Computed values

crystal; case; functional; remark; result
Cl-Si(100)(2×1) with one Si-Cl bond on each dimer atom; one impact of a neutral 50 eV Ar atom, incident at 75° from the normal, on a line that passes 1.52 Å from Cl 1.9 Å above the top and 0.90 Å from Cl 1.9 Å above the top, slab at 0 K; r2SCAN molecular dynamics; one trajectory, not a mean; "final Ek(remaining atoms) at t = 430 fs 3.42 eV; change in potential energy ΔU at the end of the trajectory, t = 430 fs 2.92 eV; energy extracted by the damping forces emulating the rest of the solid over the whole 430 fs run 2.53 eV"
uncovered Pt(111) substrate; one impact of a neutral 6.8 eV Xe atom, incident at 30° from the normal, on a line that passes 1.76 Å from Pt at the top and 1.02 Å from Pt at the top, slab at 0 K; r2SCAN molecular dynamics; one trajectory, not a mean; "final Ek(remaining atoms) at t = 420 fs 1.28 eV; change in potential energy ΔU at the end of the trajectory, t = 420 fs 1.53 eV; energy extracted by the damping forces emulating the rest of the solid over the whole 420 fs run 1.19 eV"
graphite cut parallel to the (0001) plane; one impact of a neutral 48 eV Ar atom, incident along the normal, on a line that passes 0.08 Å from C at the top and 1.36 Å from C at the top, slab at 0 K; r2SCAN molecular dynamics; one trajectory, not a mean; "final Ek(remaining atoms) at t = 262 fs 13.58 eV; change in potential energy ΔU at the end of the trajectory, t = 262 fs 14.11 eV; energy extracted by the damping forces emulating the rest of the solid over the whole 262 fs run 11.81 eV"
uncovered W(100) substrate; one impact of a neutral 8 eV He atom, incident along the normal, on a line that passes 1.08 Å from W at the top and 1.44 Å from W 1.5 Å below the top, slab at 0 K; r2SCAN molecular dynamics; one trajectory, not a mean; "final Ek(remaining atoms) at t = 115 fs 0.16 eV; change in potential energy ΔU at the end of the trajectory, t = 115 fs 0.43 eV; energy extracted by the damping forces emulating the rest of the solid over the whole 115 fs run 0.03 eV"